## MgSrBaTeO<sub>6</sub> (F-43m, No. 216)
GGA-PBE results
volume: 13.4 Å³ per atom

## NaZnCO3F (P-6m2)
LDA results
remark: doubtful
hole mass (harmonic mean over directions): 2.459 m_e

## β-PtO2 (Pnnm), +1.2% biaxial strain in the (001) plane
r²SCAN results
energy relative to the unstrained cell: 3.464 meV/atom
mean in-plane stress, positive in tension: 4.558 GPa

## hcp Cd (P6<sub>3</sub>/mmc, No. 194), uniaxial strain ε = +1.5% along [11-20]
GGA-PBEsol results
lattice constant c: 5.270 Å
density: 8.933 g/cm³
mean distance to the nearest neighbour: 3.011 Å
shortest distance from Cd to its first shell of neighbours: 3.011 Å
longest distance from Cd to its first shell of neighbours: 3.175 Å
mean transverse strain: -0.452 %
experiment: unstrained Cd (distorted hcp, P63/mmc): a = 2.979, c = 5.618 Å (299 K); unstrained Cd (hexagonal, P63/mmc): density = 8.65 g/cm³ (298 K)

## AlLaBaO<sub>4</sub> (I4mm, No. 107)
GGA-PBEsol results
formation energy: -3.20 eV per atom

## AuAgZn2 (Fm-3m), +0.8% biaxial strain in the (001) plane
GGA-PBE results
lowest optical phonon at the zone centre (negative if imaginary): 105.3 cm⁻¹

## hexagonal close-packed Y, under 3 GPa
GGA-PBEsol results
change in volume: -6.372 %

## TiO<sub>2</sub> (P4<sub>2</sub>/nmc, No. 137), under 16 GPa
GGA-PBEsol results
lattice constant a: 3.312 Å
lattice constant c: 4.885 Å
density: 4.950 g/cm³
mean distance to the nearest neighbour: 1.881 Å
shortest distance from Ti to its first shell of neighbours: 1.881 Å
longest distance from Ti to its first shell of neighbours: 1.881 Å
experiment: TiO2 (tetragonal) at ambient pressure: density = 4.25 g/cm³ (theoretical (fully dense))

## Ag2TeO3 (Pma2)
rVV10 results
computed smallest direct gap: 1.740 eV

## ZnCd<sub>2</sub>MgS<sub>4</sub> (P3m1, No. 156)
BLYP results
hole mass (harmonic mean over directions): 0.493 m_e

## HfGeSi<sub>2</sub>O<sub>8</sub> (Pmmm, No. 47)
HSE06 results
computed smallest direct gap: 3.555 eV

## BaSrTi2O6 (Pm), at 6 GPa
GW (G₀W₀@PBE) results
computed band gap: 3.49 eV
experiment: Ba0.5Sr0.5TiO3 (alloy, Pm-3m): optical gap = 3.2 eV (film, spin-coated at 8000 rpm on Si, annealed at 850 C, Tauc plot from reflectance)